Calculated properties

## 1 ML H(fcc)/Ru(0001), reaction Ru(EtCp)2 → Ru(EtCp)* + EtCp* (Ru(EtCp)2 = bis(ethylcyclopentadienyl)ruthenium), 1.01 nm² cell, gas at 10 Pa
transition-state theory on rev-vdW-DF2//r²SCAN+rVV10 results
remark: this method missed its lab check on sticking probabilities; another reaction may be faster; crowded by its periodic images; the saddle may be that of another motion; with estimated vibrations
common logarithm of the forward reaction rate coefficient (per second, from the adsorbed state) at 250 °C: -7.1

## OH-terminated amorphous Al2O3 (7.2 OH nm⁻²), reaction O-[C2H5]* + MoO2Cl2 → O-MoOCl2(O[C2H5])* at a full inhibitor layer of iodoethane (bound by EtI + H* → C2H5* + HI; 4.5 per nm²), less one molecule per cell,, 1.11 nm² cell, gas at 10 Pa
transition-state theory on optB88-vdW//r²SCAN+rVV10 results
remark: not checked against measurements; one patch of a glass that a learned potential made; the slab has a lower form; with estimated vibrations
common logarithm of the forward reaction rate coefficient (per second, from the adsorbed state) at 400 °C: -5.2

## amorphous TiO2 with 4.1 OH per nm², reaction O-[C3H9Si]* + MoO2Cl2 → O-MoOCl2(O[C3H9Si])* at a full inhibitor layer of (dimethylamino)trimethylsilane (bound by SiMe3(NMe2) + H* → SiC3H9* + C2H7N; 3.4 per nm²), less one molecule per cell,, 1.46 nm² cell, gas at 10 Pa
transition-state theory on optB88-vdW//r²SCAN+rVV10 results
remark: not checked against measurements; one patch of a glass that a learned potential made; with estimated vibrations
common logarithm of the forward reaction rate coefficient (per second, from the adsorbed state) at 400 °C: 1.4

## OH-terminated amorphous SiO2 (4.1 OH nm⁻²), reaction O-H* + RuO4 → O-RuO3(OH)* at a full inhibitor layer of butyltrihydroxysilane (bound by Si(nBu)(OH)3 + H* → SiC4H11O2* + H2O; 2.8 per nm²), 1.45 nm² cell, gas at 10 Pa
transition-state theory on rev-vdW-DF2//r²SCAN+rVV10 results
remark: not checked against measurements; one patch of a glass that a learned potential made; the slab has a lower form; with estimated vibrations
common logarithm of the forward reaction rate coefficient (per second, from the adsorbed state) at 250 °C: -2.0

## clean Cu(111), reaction Hf(NMe2)4 → Hf(NMe2)3* + NMe2* (Hf(NMe2)4 = tetrakis(dimethylamido)hafnium) at a full inhibitor layer of acetic acid (bound by AcOH → C2H3O2* + ½ H2; 6.7 per nm²), less one molecule per cell,, 1.48 nm² cell, gas at 10 Pa
transition-state theory on optB88-vdW//r²SCAN+rVV10 results
remark: not checked against measurements; the inhibitors move aside, over an unknown barrier; with estimated vibrations
common logarithm of the forward reaction rate coefficient (per second, from the adsorbed state) at 250 °C: 2.8

## clean Mo(110), reaction MoO2Cl2 → MoO2Cl* + Cl* at a full inhibitor layer of N,N-dimethylaniline (bound by PhNMe2 → C8H10N* + ½ H2; 2.0 per nm²), 1.54 nm² cell, gas at 10 Pa
transition-state theory on rev-vdW-DF2//r²SCAN+rVV10 results
remark: not checked against measurements; a higher saddle may lie on the way; from a constrained structure, not a true saddle; with estimated vibrations
common logarithm of the forward reaction rate coefficient (per second, from the adsorbed state) at 400 °C: 4.8

## amorphous Si3N4 with 4.3 NH2 and 4.3 NH per nm², reaction [C5H7O2]* + Hf(NEtMe)4 → NEtMe* + [C5H7O2]Hf(NEtMe)3 (Hf(NEtMe)4 = tetrakis(ethylmethylamido)hafnium) at a full inhibitor layer of acetylacetone (enol) (bound by Hacac + NH2* → C5H7O2* + NH3; 3.4 per nm²), less one molecule per cell,, 1.16 nm² cell, gas at 10 Pa
transition-state theory on ωB97M-V//r²SCAN+rVV10 results
remark: not checked against measurements; crowded by its periodic images; from a constrained structure, not a true saddle; its edge-sharing tetrahedra may be unusually reactive; one patch of a glass that a learned potential made; the slab has a lower form; with estimated vibrations
common logarithm of the forward reaction rate coefficient (per second, from the adsorbed state) at 250 °C: -24.1

## OH-terminated amorphous Ta2O5 (4.7 OH nm⁻²), reaction HfCp(NMe2)3 → Hf(C5H5)(NMe2)2* + NMe2* (HfCp(NMe2)3 = (cyclopentadienyl)tris(dimethylamido)hafnium), 1.27 nm² cell, gas at 10 Pa
transition-state theory on HSE06-D3(BJ)//r²SCAN+rVV10 results
remark: r2SCAN+rVV10 missed its lab check on sticking probabilities; one patch of a glass that a learned potential made; the slab has a lower form; with estimated vibrations
common logarithm of the forward reaction rate coefficient (per second, from the adsorbed state) at 250 °C: 9.9

## amorphous Si2N2O with surface coverages of 1.7 nm⁻² for NH2, 3.4 nm⁻² for OH and 3.4 nm⁻² for NH, reaction O-[C3H9Si]* + HfCl4 → O-HfCl3* + [C3H9Si]Cl at a full inhibitor layer of (dimethylamino)trimethylsilane (bound by SiMe3(NMe2) + H* → SiC3H9* + C2H7N; 2.5 per nm²), less one molecule per cell,, 1.18 nm² cell, gas at 10 Pa
transition-state theory on rev-vdW-DF2//r²SCAN+rVV10 results
remark: not checked against measurements; its edge-sharing tetrahedra may be unusually reactive; one patch of a glass that a learned potential made; the slab has a lower form; with estimated vibrations
common logarithm of the forward reaction rate coefficient (per second, from the adsorbed state) at 250 °C: -2.8

## OH-terminated amorphous HfO2 (6.7 OH nm⁻²), reaction [C4H9S]* + Hf(NEtMe)4 → NEtMe* + [C4H9S]Hf(NEtMe)3 (Hf(NEtMe)4 = tetrakis(ethylmethylamido)hafnium) at a full inhibitor layer of butanethiol (bound by BuSH + OH* → C4H9S* + H2O; 3.3 per nm²), 1.19 nm² cell, gas at 10 Pa
transition-state theory on HSE06-D3(BJ)//r²SCAN+rVV10 results
remark: not checked against measurements; from a constrained structure, not a true saddle; one patch of a glass that a learned potential made; with estimated vibrations
common logarithm of the forward reaction rate coefficient (per second, from the adsorbed state) at 250 °C: -1.6

## OH-terminated a-WO3 (4.1 OH/nm²) as a model for tungsten native oxide, reaction [C4H10O3P]* + Ru(tmm)(CO)3 → [C4H10O3P]Ru(tmm)(CO)2* + CO (Ru(tmm)(CO)3 = tricarbonyl(trimethylenemethane)ruthenium) at a full inhibitor layer of butylphosphonic acid (bound by BuPO3H2 + OH* → PC4H10O3* + H2O; 1.4 per nm²), less one molecule per cell,, 1.46 nm² cell, gas at 10 Pa
transition-state theory on rev-vdW-DF2//r²SCAN+rVV10 results
remark: not checked against measurements; an unconfirmed saddle; one patch of a glass that a learned potential made; with estimated vibrations
common logarithm of the forward reaction rate coefficient (per second, from the adsorbed state) at 250 °C: -7.5

## amorphous MoO3 slab with a surface OH density of 4.1 per nm², modeling the native oxide on molybdenum, reaction Hf(NMe2)4 → Hf(NMe2)3* + NMe2* (Hf(NMe2)4 = tetrakis(dimethylamido)hafnium) at a full inhibitor layer of acetic acid (bound by AcOH + OH* → C2H3O2* + H2O; 4.1 per nm²), 1.46 nm² cell, gas at 10 Pa
transition-state theory on HSE06-D3(BJ)//r²SCAN+rVV10 results
remark: not checked against measurements; a lower path may exist; from a constrained structure, not a true saddle; includes a rearrangement of the surface; one patch of a glass that a learned potential made; other bonds change too; the reference layer relaxed to a lower form; with estimated vibrations
common logarithm of the forward reaction rate coefficient (per second, from the adsorbed state) at 250 °C: 0.7

## bare (001) face of TiSi2 in the C54 structure (Strukturbericht notation), reaction [C6H6N]* + Ru(tmm)(CO)3 → [C6H6N]Ru(tmm)(CO)2* + CO (Ru(tmm)(CO)3 = tricarbonyl(trimethylenemethane)ruthenium) at a full inhibitor layer of aniline (bound by aniline → C6H6N* + H*; 4.5 per nm²), less one molecule per cell,, 1.57 nm² cell, gas at 10 Pa
transition-state theory on optB88-vdW//r²SCAN+rVV10 results
remark: not checked against measurements; from a constrained structure, not a true saddle; the slab has a lower form; with estimated vibrations
common logarithm of the forward reaction rate coefficient (per second, from the adsorbed state) at 250 °C: -20.0

## hydroxylated m-ZrO2(-111) with 4.5 bridging OH/nm², reaction O-H* + Ru(tmm)(CO)3 → O-Ru(CO)3(tmm·H)* (Ru(tmm)(CO)3 = tricarbonyl(trimethylenemethane)ruthenium) at a full inhibitor layer of butanal (bound by butanal + H* → C4H9O*; 3.0 per nm²), 1.33 nm² cell, gas at 10 Pa
transition-state theory on ωB97M-V//r²SCAN+rVV10 results
remark: not checked against measurements; from a constrained structure, not a true saddle; the true top may be higher; with estimated vibrations
common logarithm of the forward reaction rate coefficient (per second, from the adsorbed state) at 250 °C: -3.3

## clean W(110), reaction [C2H3O2]* + MoOCl4 → Cl* + [C2H3O2]MoOCl3* at a full inhibitor layer of acetic acid (bound by AcOH → C2H3O2* + ½ H2; 7.4 per nm²), 1.48 nm² cell, gas at 10 Pa
transition-state theory on rev-vdW-DF2//r²SCAN+rVV10 results
remark: not checked against measurements; each molecule is taken to wait as the bound ion; from a constrained structure, not a true saddle; its electronic state is in doubt; the adsorbed precursor is ionized, so this holds only at about one per cell; with estimated vibrations
common logarithm of the forward reaction rate coefficient (per second, from the adsorbed state) at 400 °C: -21.0

## clean (100)-oriented TiN surface, reaction [C5H7O2]* + Mo(NtBu)2(NMe2)2 → NMe2* + [C5H7O2]Mo(NtBu)2(NMe2)* (Mo(NtBu)2(NMe2)2 = bis(tert-butylimido)bis(dimethylamido)molybdenum) at a full inhibitor layer of acetylacetone (enol) (bound by Hacac → C5H7O2* + ½ H2; 3.4 per nm²), 1.78 nm² cell, gas at 10 Pa
transition-state theory on optB88-vdW//r²SCAN+rVV10 results
remark: not checked against measurements; from a constrained structure, not a true saddle; its electronic state is in doubt; with estimated vibrations
common logarithm of the forward reaction rate coefficient (per second, from the adsorbed state) at 250 °C: -41.9